monoclinic CuNbO<sub>3</sub> (C2/m), +2% biaxial strain in the (001) plane, other dimensions held; HSE06; mean nearest-neighbour (NN) spacing 1.849 Å; shortest bond length from Nb to its first coordination sphere 1.772 Å; longest center-to-vertex distance in the Nb coordination polyhedron 2.198 Å